First-principles data

Q: What does GGA-PBEsol give for Cd-doped wurtzite ZnO with Cd on 8.33% of cation sites ((0001) film at -3% biaxial strain, one quasi-random Zn44Cd4O48 cell, single domain) (remark: the same calculation in r2SCAN+rVV10 missed its lab check; the gap is narrow, which makes responses unsure)?
A: The effective piezoelectric coefficient d33,f of a clamped film along the film normal is 3.62 pm/V.

Q: What does HSE06 hybrid DFT give for Ca-doped wurtzite ZnS with Ca on 33.3% of cation sites (stress-free, one quasi-random Zn32Ca16S48 cell, single domain) (remark: not checked against measurements)?
A: The substrate-clamped piezoelectric response d33,f along c is 18.10 pm/V.

Q: What does r2SCAN meta-GGA give for polar orthorhombic (Pca21) HfO2 with Gd on 12.5% of the cation sites and compensating vacancies on 3.12% of the O sites ((111) film at 0% biaxial strain, one quasi-random Hf28Gd4O62 cell, single domain, axis 1 the long one and 3 along the polarization as counted from fluorite) (remark: not checked against measurements)?
A: The effective piezoelectric coefficient d33,f of a clamped film along the film normal is -1.00 pm/V.

Task: estimate the DFT-LDA result for Al–Ti co-doped polar o-phase Hf0.5Zr0.5O2 (Pca2_1) with Al on 6.25% and Ti on 3.12% of cation sites, compensated by vacancies on 1.56% of O sites (stress-free, one quasi-random Zr15Hf14Al2TiO63 cell, single domain, axis 1 the long one and 3 along the polarization as counted from fluorite) (remark: not checked against measurements).
Answer: substrate-clamped piezoelectric response d33,f along c -3.50 pm/V

Q: What does HSE06 hybrid DFT give for the polar Pca2₁ phase of Hf0.5Zr0.5O2 with 6.25 cat.% Sc and 6.25 cat.% P (stress-free, one quasi-random Hf14Zr14Sc2P2O64 cell, single domain, axis 1 the long one and 3 along the polarization as counted from fluorite) (remark: not checked against measurements; linear only in small strains; functionals disagree widely)?
A: The substrate-clamped piezoelectric response d33,f along c is 0.51 pm/V.

Q: What does r2SCAN+rVV10 give for the polar Pca2₁ phase of ZrO2 with 6.25 cat.% Y and 6.25 cat.% V (stress-free, one quasi-random Zr28Y2V2O64 cell, single domain, axis 1 the long one and 3 along the polarization as counted from fluorite) (remark: not checked against measurements; functionals disagree widely)?
A: The substrate-clamped piezoelectric response d33,f along c is -9.80 pm/V.